Computed values

At the HSE06 with r²SCAN's spin-orbit shift level, WSTe/Mo0.25W0.75S2 bilayer shows a calculated energy gap of the bottom layer of 2.05 eV and a calculated energy gap of the top layer of 1.65 eV.